Simulation summary

| Formula | Symmetry | System | Functional | Remark | Energy of formation [eV] |
|---|---|---|---|---|---|
| InGa2AlAs4 | C2/m, No. 12 | neutral In vacancy (VIn), 32-atom cell, from the pure elements | GGA-PBEsol | - | 1.03 |
| NaGeCl3 | R3c, No. 161 | neutral Ge vacancy (VGe), 30-atom cell, from the pure elements | LAK | doubtful: the cell isn't fully relaxed | 1.42 |
| Cs2SnHgBr6 | R-3 | neutral Cs vacancy, 30-atom cell, from the pure elements | MACE-MPA-0 (machine-learned potential) | - | 3.60 |
| TiW | R3, No. 146 | neutral interstitial H atom (H_{i}), 32-atom cell, W-rich | r2SCAN+D3(BJ)-ATM | doubtful: it includes the strain energy of another functional's geometry | -0.75 |
| Ba3AlN3 | P6_3/m, No. 176 | neutral Al interstitial (Al_{i}), 42-atom cell, from the pure elements | r²SCAN | - | -0.18 |
| Cs2RbAlCl6 | Fm-3m, No. 225 | neutral Rb interstitial (Rb_{i}), 30-atom cell, from the pure elements | r²SCAN | - | 1.28 |
| Nb2TiMoC4 | I-4m2, No. 119 | neutral Nb-on-Ti antisite defect (NbTi), 32-atom cell, from the pure elements | HSE | doubtful: it includes the strain energy of another functional's geometry | 0.75 |
| Sc2Br2Cl | C2/m | neutral Li interstitial, 30-atom cell, from the pure elements | HSE06+D3(BJ) | doubtful: it includes the strain energy of another functional's geometry | -0.18 |
| WRu3Ge4 | R3, No. 146 | neutral Ge-on-W antisite defect (GeW), 32-atom cell, from the pure elements | HSE | doubtful: it includes the strain energy of another functional's geometry | 1.03 |
| TiPd2Zn3 | P4mm, No. 99 | neutral Ti vacancy (VTi), 24-atom cell, from the pure elements | HSE | doubtful: it includes the strain energy of another functional's geometry | 1.39 |
| Zr6AlC4 | P2_1/m, No. 11 | neutral Al vacancy (VAl), 44-atom cell, from the pure elements | GGA-PBEsol | - | 2.13 |
| Sr2Ag4Zn3In | P-4m2, No. 115 | neutral Zn-on-Ag antisite defect (ZnAg) (site 2 of 3), 30-atom cell, from the pure elements | r²SCAN | - | 0.03 |
| Nb12InAl3 | Pmmm, No. 47 | neutral Nb vacancy (VNb) (site 4 of 5), 32-atom cell, from the pure elements | GGA-PBEsol | - | 2.08 |
| MgZr2N | R3m, No. 160 | neutral N vacancy (VN), 28-atom cell, from the pure elements | GGA-PBEsol | - | 4.37 |
| RbAuS2O8 | P-1, No. 2 | neutral interstitial H atom (H_{i}), 36-atom cell, from the pure elements | r²SCAN | - | -0.39 |
| Ba3Au | Cmcm, No. 63 | neutral Ba vacancy (VBa) (14-fold site), 24-atom cell, Au-rich | PET-OMat-S (machine-learned potential) | - | 0.44 |
| Sc2VInN | P4/mmm, No. 123 | neutral N vacancy (Vac_{N}), 30-atom cell, from the pure elements | r2SCAN+D3(BJ) | doubtful: it includes the strain energy of another functional's geometry | 4.36 |
| LaIr2Al3 | P6/mmm, No. 191 | neutral Al-on-Ir antisite defect (AlIr), 36-atom cell, from the pure elements | r²SCAN | - | 1.30 |
| Sr3MgY3S8 | R-3m, No. 166 | neutral Y vacancy (VY), 30-atom cell, from the pure elements | r2SCAN+D3(BJ)-ATM | doubtful: it includes the strain energy of another functional's geometry | 5.81 |
| Pt9Pd2Au | P4/mmm, No. 123 | neutral Pd-on-Pt antisite defect (PdPt) (site 2 of 4), 24-atom cell, from the pure elements | AM05 | doubtful: it includes the strain energy of another functional's geometry | -0.03 |
| Mg3Cd2Zn3O8 | Cm, No. 8 | neutral Zn vacancy (VZn) (site 3 of 3), 32-atom cell, from the pure elements | HSE | doubtful: it includes the strain energy of another functional's geometry | 6.56 |
| Mo2S3Te | Pmc21 | neutral Mo-on-Te antisite, 24-atom cell, from the pure elements | DFT-LDA | doubtful: it includes the strain energy of another functional's geometry | 4.53 |
| CaMg2AsSb | P3m1 | neutral Mg interstitial, 45-atom cell, from the pure elements | DFT-LDA | doubtful: it includes the strain energy of another functional's geometry | 1.33 |
| Zr3Nb2Ge3 | P6_3/mcm, No. 193 | neutral Nb vacancy (VNb), 32-atom cell, from the pure elements | r2SCAN+D3(BJ) | - | 2.26 |